First-principles data

GaSb3Se2Te4 (space group Pm); PBE+D3(BJ); formation energy -0.18 eV per atom
Sr2HfSnO6 (space group P4/m); MACE-MPA-0 (machine-learned potential); formation energy -2.96 eV per atom
Fe4CoPtNi2 (space group P4/mmm); MACE-MPA-0 (machine-learned potential); formation energy -0.07 eV per atom
Cu3Au-type Pt3In; SevenNet-l3i5 (machine-learned potential); formation energy -0.38 eV per atom